Calculated properties

| Crystal | Symmetry | Case | Functional | Remark | Result |
|---|---|---|---|---|---|
| diamond (C) | - | Er at a substitutional site | HSE06 | - | nearest-neighbour Er–C distance, charge state +2 1.90 angstrom; displacement of Er from the lattice site in charge state +2 0.41 angstrom; nearest-neighbour Er–C distance, charge state +1 1.88 angstrom; displacement of Er from the lattice site in charge state +1 0.44 angstrom; nearest-neighbour Er–C distance, charge state 0 1.92 angstrom; displacement of Er from the lattice site in charge state 0 0.31 angstrom |
| amorphous oxide with a metal composition of In:Ga:Zn = 1:3:2 | - | O atom (bonded to 2 Ga and 1 Zn; 2.67 Å from the defect) at interstitial H (charge -1; as H on metal; nearest metals Zn at 1.7 Å, Zn at 1.7 Å, Ga at 2.8 Å, Ga at 3.0 Å and Ga at 3.4 Å) | HSE06 on r²SCAN geometries | such values missed their lab check; a learned potential made the glass; usually not the lowest form at this charge | NQCC C_Q for ¹⁷O 6.31 MHz |
| aqueous [BaF(OH)(H2O)7] | - | distorted tricapped trigonal prismatic, singlet | B3LYP-D4/C-PCM with no outer waters | - | harmonic frequency of the highest-energy normal mode 3845 cm-1 |
| gas-phase reaction Al(N(CH3)2)2(dmap) → Al(CH3N(CH2)CH2CH(CH3)O)(N(CH3)2) + HN(CH3)2 | - | dmap: 1-dimethylamino-2-propoxide | r²SCAN-D4//PBE0-D3(BJ) | the same calculation in ωB97M-V missed its lab check on main-group barriers; the saddle lies below the separated products | ΔH‡(298 K), single step 158.5 kJ mol⁻¹ |
| periclase (MgO) | - | Ge substituting for Mg (Ge_Mg), charge state +2, free-carrier scattering neglected, defect concentration 1 × 10²⁰ cm⁻³ | r²SCAN + T-matrix and Boltzmann transport | this method missed its lab check on dopants that give free carriers; the defect's scattering is probably a little low | lattice contribution to the thermal conductivity at 200 K 62.5 W/m·K; lattice contribution to the thermal conductivity at 400 K 32.2 W/m·K; lattice contribution to the thermal conductivity at 600 K 21.2 W/m·K |
| bare m-ZrO2(-111) | - | reaction Hf(NMe2)4 → Hf(NMe2)3* + NMe2* (dissociative adsorption), 1.33 nm² simulation cell | RPBE//r²SCAN+rVV10 | r2SCAN+rVV10 missed its lab check on barriers; a higher saddle may lie on the way | forward reaction barrier from the adsorbed state 1.10 eV; apparent activation energy (TS relative to the separated reactants) 1.10 eV; backward reaction barrier 0.68 eV |
| bare W(110) surface | - | C atom (bonded to H and 2 C, and to 2 W of the surface) of intact adsorbed hexafluoroacetylacetone (enol), 0.88 nm⁻² coverage | r²SCAN on r²SCAN+rVV10 geometries | - | ground-state Bader charge of C -0.28 e; QTAIM charge of C in the presence of the core hole, including the hole's charge -1.19 e; ΔN_Bader of the adsorbate (core-hole state minus ground state, overestimates charge transfer) 0.81 |
| reaction Ru(C2H4)(g) → Ru(g) + C2H4(g) | - | - | CCSD(T)//ωB97X-D3(BJ) | not checked against measurements; an atom's spin-orbit lowering may be too small | BDE(0 K) 1.45 eV |
| tetragonal (P42/nmc) ZrO2:Ni with Ni at a cation-site fraction of 6.25% and compensating V_O at an O-site fraction of 3.12% | - | stress-free, Zr30Ni2O62 SQS supercell, one configuration | r²SCAN+rVV10 | - | effective coordination number (ECN) of Ni 4.9; average bond length of Ni 2.043 angstrom; effective coordination number (ECN) of Zr 6.7; average bond length of Zr 2.149 angstrom; effective coordination number (ECN) of O 3.4; average bond length of O 2.144 angstrom |
| wurtzite AlN with 33.3% Gd on the cation sublattice | - | +3% biaxially strained (0001) film, disorder represented by a single Al32Gd16N48 SQS, concerted polarization flip through the flat-layered hexagonal structure | r²SCAN+rVV10 | this method missed its lab check; real films switch at far lower fields | theoretical intrinsic coercivity from the steepest slope of the polarization-reversal path, forward 23.5 MV/cm; theoretical intrinsic coercivity from the steepest slope of the polarization-reversal path, backward 24.0 MV/cm |
| wurtzite GaN | P63mc | N self-interstitial (N_i), charge +1, spin 1, about Cs symmetry, nucleus: Ga with 4 N at 1.92 to 1.95 Å, 4.56 Å from the atom with the most spin, mean of 2 alike | DD-PBE0 on HSE06 geometries | - | ⁶⁹Ga quadrupole coupling constant -7.10 MHz; N↑ − N↓ in the atom's Voronoi cell 0.003 electrons |
| amorphous oxide with a metal composition of In:Ga:Zn = 2:1:1 | - | O atom (bonded to 2 In, 1 Ga and 1 Zn; 2.91 Å from the defect) at interstitial H (charge -1; as H on metal; nearest metals In at 1.8 Å, Zn at 2.0 Å, In at 2.8 Å, In at 2.9 Å and Ga at 2.9 Å) | LAK on r²SCAN geometries | such values missed their lab check; a learned potential made the glass; usually not the lowest form at this charge | NQCC C_Q for ¹⁷O 2.57 MHz |
| Ru single atom on defective free-standing graphene with one C vacancy | - | - | HSE06+rVV10 on r²SCAN+rVV10 geometries | not checked against measurements; leaving the opening costs more | through-sheet diffusion barrier from where the atom lands 4.21 eV |
| Be,O-codoped wurtzite Al0.75Sc0.25N with 8.33% of the cation sites occupied by Be and 8.33% of the anion sites by O | - | stress-free, Al32Sc12Be4N44O4 SQS supercell, one configuration | PBEsol | the same calculation in r2SCAN+rVV10 missed its lab check | basal-plane high-frequency permittivity ε∞,11, 3 ∥ c 5.04; high-frequency dielectric constant parallel to the c axis 5.33 |
| gas-phase reaction MoCpMe(CO)3 + H2 → MoHMe(CO)3 + CpH | - | - | PBE0-D3(BJ) | not checked against measurements; the saddle lies below the separated products; oxidative addition wasn't searched | one-step activation enthalpy at 298 K relative to the separated reactants 231.4 kJ mol⁻¹; activation entropy ΔS‡ at 298 K and 1 bar, elementary step, referenced to the isolated reactants -100 J/(mol K) |
| F interstitial at the (112)[1-10] symmetric tilt GB in C11b WSi2 | - | most favorable segregation site, 1 solute per 0.82 nm² | r²SCAN | - | nearest Si neighbour distance from the F solute 1.75 angstrom; nearest W neighbour distance from the F solute 2.12 angstrom; QTAIM charge of the F solute -0.92 e; Voronoi volume of the F solute 14.1 Å³ |
| diamond-cubic Ge | Fd-3m | S on Ge's site next to interstitial O, at the measured lattice, charge 0, C1 symmetry, local vibrational mode: the 3rd highest of 4, mainly a stretch of Ge-S | RPBE | - | harmonic frequency calculated in the 64-atom host supercell with one k-point 339 cm-1 |
| cyclo[CH2CH2CH2CH2CH2]* on Si-terminated C54-TiSi2(111) | - | - | detailed balance with unit sticking on rev-vdW-DF2 | this method missed its lab check on binding energies | lg(k_des/s⁻¹) at T = 200 °C 11.9; lg(k_des/s⁻¹) at T = 300 °C 12.4; lg(k_des/s⁻¹) at T = 400 °C 12.8 |
| zinc-blende Si0.5Ge0.5 | F-43m | silicon–germanium divacancy (v_Si–v_Ge), ordered alloy, ground-state structure in each charge state | HSE06 | the spin is unsure; it may have changed its form; not checked against measurements | formation energy shift for q = -1 at EF = EV under -2% in-plane biaxial strain on (001), energetically preferred orientation -1059 meV; change in defect formation energy at -1% strain under uniaxial stress along [110] for charge state -1, most favorable orientation, Fermi level at the VBM -437 meV |
| amorphous InGaZnO4 with a low mass density of 5.24 g cm⁻³ | - | O atom (bonded to 2 In and 1 Zn; 3.64 Å from the defect) at interstitial H (charge +1; as a hydroxyl; nearest metals Ga at 2.3 Å, Zn at 2.5 Å, In at 2.6 Å, Ga at 2.8 Å and Zn at 3.4 Å) | r²SCAN | not checked against measurements; a learned potential made the glass; includes a lasting rearrangement of the glass; without the cell's charged background, about 0.2 eV higher per unit of positive charge; with the core hole its sign may differ | O 1s binding energy shift in the initial-state approximation, relative to the O mean in the pristine film -0.45 eV; O 1s binding energy shift in the initial-state approximation, relative to the same atom without the defect 0.11 eV |
| bond scission of adsorbed C2H5 that gives CH3* and CH2* on the Al-terminated (100) surface of RuAl | - | - | rev-vdW-DF2 | this method missed its lab check | forward activation barrier from the adsorbed reactant 2.32 eV |
| intermediate in the aqueous cleavage of the Si-C bond of SiF3-CH(SiH3)2 (a cluster model of SiC or SiCO) by water | - | 3 further explicit waters, in pure water, associative path; at this point: adduct | B3LYP-D4/C-PCM | - | Si–C(leaving group) distance 1.912 angstrom |
| polar o-phase of ZrO2 (Pca2_1) with Ge substituting 6.25% of the cations and 1.56% of the O sites left vacant without charge compensation | - | zero stress, single Zr30Ge2O63 SQS cell, homogeneous polarization switching with polar and spacer layers interchanged | r²SCAN | the same calculation in r2SCAN+rVV10 missed its lab check; real films switch at far lower fields | theoretical intrinsic coercivity from the steepest slope of the polarization-reversal path, forward 14.0 MV/cm; theoretical intrinsic coercivity from the steepest slope of the polarization-reversal path, backward 4.6 MV/cm |
| N2O adsorbate on the clean (110) surface of molybdenum | - | undissociated, 0.89 molecules/nm² | r²SCAN+rVV10 | a lower site may have been missed; at best metastable, as a reacted form is lower in r2SCAN+rVV10 | adsorption-induced deformation energy of the surface 0.35 eV; deformation energy of the adsorbate 5.30 eV; interaction energy between the deformed adsorbate and the deformed surface -8.53 eV; nonlocal correlation contribution to the adsorption energy (dispersion) -0.29 eV; change in zero-point energy upon adsorption -0.05 eV; largest harmonic wavenumber of the adsorbed species 948 cm-1 |
| one Pd adatom on unsupported graphene with one missing C atom, under 6% biaxial tension | - | - | rev-vdW-DF2 on r²SCAN+rVV10 geometries | the same calculation in r2SCAN+rVV10 missed its lab check | depth of the deepest binding site below the free-atom energy (positive if bound) 6.65 eV; ΔETS for atom permeation, referenced to the gas-phase atom -5.41 eV; relative energy of the deepest site (zero: adatom on pristine sheet) -4.96 eV; relative energy of the pass-through transition state (zero: adatom on pristine sheet) -3.73 eV |
| the aqueous reaction HF + Sn(OH)3(OIn(OH)2(H2O)) → In(OH)3(H2O) + SnF(OH)3 | - | undissociated molecules at 1 mol/L in pure water, no explicit solvent | LC-ωPBE-D3(BJ)/SMD//B3LYP-D4 | checked against only a few measurements; the continuum hydrates HF too weakly | reaction free energy at 25 °C -26.1 kJ mol⁻¹ |
| 4H-SiC(000-1):H | - | reaction CH3(g) + H* → CH4(g) (abstraction by a radical) at a surface C atom, 0.98 nm² simulation cell | transition-state theory on ωB97M-V//r²SCAN+rVV10 | r2SCAN+rVV10 missed its lab check on barriers | log10 of the rate in s⁻¹ per unoccupied site for gas-phase reactant at 1 Torr crossing the barrier at 1100 °C 3.0; log10 of the rate in s⁻¹ per unoccupied site for gas-phase reactant at 1 Torr crossing the barrier at 1350 °C 3.3; log10 of the rate in s⁻¹ per unoccupied site for gas-phase reactant at 1 Torr crossing the barrier at 1600 °C 3.5 |
| H12Si108 model of a-Si:H with 10% H | - | reaction Si-Si + NH3 → Si-NH2 + H-Si of one molecule with one Si-Si bond, reaction at one typical bond 2.33 Å long, with 4 Si around the attacked silicon and 4 Si around the outgoing one, whose remaining bonds lie 98°, 99° and 102° from the reacting bond | PBE0-D3(BJ) on r²SCAN+rVV10 geometries | barely checked against measurements; a learned potential made the glass; other bonds change too; some cells of the glass have a lower form; probably about 0.2 eV too low, to judge by coupled cluster on molecules | energy of the activated complex relative to the free gas and the bare glass 4.67 eV |
| pristine Ru(0001) | - | reaction Hf(NMe2)4 → Hf(NMe2)3* + NMe2* (Hf(NMe2)4 = tetrakis(dimethylamido)hafnium) at a full inhibitor layer of HCOOH (bound by HCOOH → CHO2* + ½ H2; 7.6 per nm²), in-plane cell area 1.57 nm², pressure of the gas 10 Pa | transition-state theory on r²SCAN+rVV10 | not checked against measurements; from a constrained structure, not a true saddle; the inhibitors move aside, over an unknown barrier; with estimated vibrations | log10 of the frequency factor for reaction of the adsorbed molecule in s⁻¹ at 250 °C 8.6; log10 of the rate constant from the adsorbed state in s⁻¹ at 250 °C -37.7 |
| solution-phase oxidation by HO2⁻ of the Ge–Si linkage in GeH2(SiH3)–SiH3 (a cluster mimicking SiGe, with water as solvent) | - | no further explicit waters, etchant at 1 mol/L, an alternative to the lowest path found, multistep oxidation | PBE0-D3(BJ)/SMD//B3LYP-D4 | this method missed its lab check; rough, as a constrained structure stands in for a saddle; with so few waters the separated reactants lie too high, so the etchant seems too reactive; ωB97M-V's barriers for Ge and SiGe are far above those from measured etch rates | overall free-energy barrier ΔG‡ (25 °C, largest climb from the reactants or any earlier minimum) 32.4 kJ mol⁻¹ |
| γ-InSe | - | Al in an interstitial position (Al_i), under the most favourable growth conditions for the dopant, Δμ_Al = -0.72 eV relative to the elemental phase | r²SCAN+rVV10 with HSE06 band edges | a lower state may be missing; the defect may not keep this charge in a larger cell; not checked against measurements | ΔEf(q = +2) with the Fermi energy at the VBM 0.81 eV |
| c-In2O3 | - | Na hopping between interstitial positions, path: the lowest for long-range travel, charge +1 | r²SCAN | not checked against measurements | migration energy 1.23 eV |